formula  symmetry  case  theory  remark  result  expt.
AlCo2Hf  Fm-3m, cubic  -  PBEsol  -  unit cell dimension a 5.964 Å  a = 6.019 Å (298 K)
CoGaY  P-62m, hexagonal  -  SevenNet-0 (machine-learned potential)  without LO-TO splitting  ω_max(Γ) 196 1/cm  -
C8Mo2Si3Ti3  P3m1, trigonal  Ga-on-Si substitution (Ga_{Si}) (site 1 of 3), Ga doping level: 16.7%  HSE06  -  average DOS within approximately ±0.4 eV of the Fermi level 0.248 states/eV per atom  -
4H-S2Sn  -  Li-on-Sn substitution (Li_{Sn}), substitution level 1/8  r2SCAN+rVV10  -  total spin magnetic moment of the cell 3 μ_B; largest atomic spin magnetic moment 0.392 μ_B  -
BaTeI  Immm  (010) surface, 6.5 Å film  HSE12  -  calculated bandgap 3.08 eV  -
SrAu6Ge  R-3m  (11-20) surface, 10.3 Å film  r2SCAN  -  surface energy 0.83 J/m2  -
InAlSe2  Cc  (010) surface, 13.0 Å film  PBEsol  -  electron affinity (EA) 3.73 eV  -
SrAl2Te4  P4/nbm  -  BLYP  -  effective mass of electrons 0.28 m₀  -